Calculated properties

A sheet of VMg2I6 [C2/m, #12] (2 layers) was studied in r²SCAN+D3(BJ), where its cleavage energy equals 0.2 J/m². Within HSE, a (1 1 0)-oriented surface of LaOH [F-43m, #216] (9.9 Å film) is found to have a calculated band gap of 4.2 eV. GaIn3Te2Se2 [P3m1, #156] was studied in r²SCAN0 (remark: doubtful), where its calculated widest gap near the Fermi level equals 0.526 eV and its calculated gap between filled and empty levels equals 0.526 eV. Within r²SCAN, a Ga-on-Cd substitution in Zn2SnCdTe4 [I-4, #82] (1 in 4) is found to have a lattice constant a of 6.617 Å, a lattice constant c of 12.39 Å, a mean distance from the doped site to its 4 nearest neighbours of 2.817 Å and a change in volume per atom of -0.352 %. FeAsP [P2/m, #10] was studied in r²SCAN, where its volume equals 14 Å³ per atom. A Ti-on-Hf substitution in a sheet of ZrHfS2Te2 (1 in 6) was studied in HSE, where its work function equals 5.0 eV. FeSr2As2O6 [C2/m, #12] was studied in PBEsol+DMFT, where its largest lasting moment of a d shell in the paramagnet equals 3.860 μB and its largest instantaneous moment of a d shell equals 3.880 μB. Within r²SCAN, OsFe2ZrB2 [Cmmm, #65] is found to have a density of states within about 0.4 eV of the Fermi level of 0.594 states/eV per atom, a spin polarisation near the Fermi level of -31.88 % and a largest spin moment on one atom of 2.003 μB. Within r²SCAN, a neutral Sc-on-In antisite (site 2 of 2) in YScIn2N4 [C2/m] (32-atom cell, from the pure elements) is found to have a formation energy of -4.3 eV. Within vdW-DF3-opt2, BaSbP2 [C2/m, #12] is found to have a density of states within about 0.4 eV of the Fermi level of 0.145 states/eV per atom. A (1 0 0)-oriented surface of AgAuZr6 [I4/mmm, #139] (4.5 Å film) was studied in PET-OMat-S (machine-learned potential), where its surface energy equals 1.4 J/m². AlNaSe2 [I-42d, #122] was studied in evGW0@r²SCAN, where its calculated band gap equals 4.5 eV. Within r²SCAN, a (11-20)-oriented surface of BaSrZn2SiSn [P3m1, #156] (8.9 Å film) is found to have a surface energy of 0.8 J/m². WSiGe [Cmmm, #65] was studied in r²SCAN, where its lattice constant a equals 4.630 Å, its lattice constant b equals 7.987 Å, its lattice constant c equals 4.624 Å, its density equals 11.05 g/cm³, its mean distance to the nearest neighbour equals 2.621 Å and its mean distance from W to its 10 nearest neighbours equals 2.663 Å. Within HSE, a Ga-on-Mg substitution in Mg2C3 [Pnnm, #58] (1 in 12) (remark: doubtful: it includes the strain energy of another functional's geometry) is found to have a substitution energy of 2.6 eV. La substituting for Ba in tetragonal BaFe2As2 [I4/mmm] (1 in 5) was studied in r²SCAN, where its density of states within about 0.4 eV of the Fermi level equals 0.748 states/eV per atom. Within HSEsol, Cu5Au6 [Immm, #71] is found to have a calculated band gap of 0.0 eV. Within HSE, the (11-20) surface of Hf2ZnC [R-3m] (4.9 Å film) is found to have a density of states within about 0.2 eV of the Fermi level of 0.780 states/eV per atom. Co8RhTi3 [P2/m, #10] was studied in PBEsol+SOC, where its magnetic moment equals 0.6 μB per atom. A (1 0 0)-oriented surface of FeLaSi3 [I4mm, #107] (8.3 Å film) was studied in GGA-PBEsol, where its work function equals 4.0 eV. A Cd-on-Mg substitution in Pt5MgAs [P4/mmm, #123] (1 in 4) was studied in r²SCAN, where its lattice constant a equals 3.961 Å, its lattice constant c equals 7.150 Å, its mean distance from the doped site to its 12 nearest neighbours equals 2.840 Å and its change in volume per atom equals 0.902 %. A (1 0 0)-oriented surface of Pd7Mn3 [C2/m, #12] (13.6 Å film) was studied in GGA-PBEsol (remark: not the ground state), where its surface energy equals 1.9 J/m². Within PET-OMat-S (machine-learned potential), Fe substituting for Sn in CdSnPSb [I212121] (1 in 8) is found to have a substitution energy of 1.1 eV. Within GGA-PBEsol, neutral antisite La on the Sb sublattice in GaLa4Sb [C2/c, #15] (24-atom cell, from the pure elements) is found to have a formation energy of 3.2 eV. Sb8Te3 [C2/m, #12] was studied in r²SCAN+D3(BJ), where its lattice constant a equals 7.465 Å, its lattice constant b equals 4.310 Å and its lattice constant c equals 21.66 Å. Within OFR2, Ni4LaSi2 [I4/mcm, #140] is found to have a density of states within about 0.4 eV of the Fermi level of 0.654 states/eV per atom. A neutral Pt vacancy (site 3 of 4) in Zr2NbPt9 [P4/mmm] (24-atom cell) was studied in HSE (remark: doubtful: the average over energy may be far from the value at the Fermi level itself, and can even change the other way), where its density of states within about 0.4 eV of the Fermi level equals 0.412 states/eV per atom. A (10-10)-oriented surface of Zr3Hf2N4 [P-3m1, #164] (11.1 Å film) was studied in GGA-PBEsol, where its density of states within about 0.2 eV of the Fermi level equals 0.574 states/eV per atom. A Hg-on-Ag substitution in AgKF6 [R-3m, #166] (1 in 4) was studied in PBEsol+D3(BJ), where its calculated widest gap near the Fermi level equals 0.557 eV and its calculated gap between filled and empty levels equals 0.000 eV. A (010) film of SnTa5 (about 14 Å thick ({110} on the underlying cubic axes), with V for the outermost Ta) was studied in HSE (remark: doubtful), where its work function equals 3.7 eV. Neutral antisite P on the Al sublattice (site 1 of 3) in Al3In3P2Sb4 [P1, #1] (24-atom cell, from the pure elements) was studied in HSE (remark: doubtful: it includes the strain energy of another functional's geometry), where its formation energy equals 2.4 eV. CoMn3Si [P2_13, #198] was studied in GGA-PBEsol, where its lowest optical phonon at the zone centre (negative if imaginary) equals 63.12 cm⁻¹.